Calculated properties

Within DFT (PBEsol), Ta<sub>2</sub>TiWCo<sub>8</sub> (P-4m2) (at 4 GPa) is found to have a V/N of 11.7 Å3/atom. Within DFT (PBEsol), MnPdNiGa (I-4m2) is found to have a net spin moment of 1.01 μ_B/atom.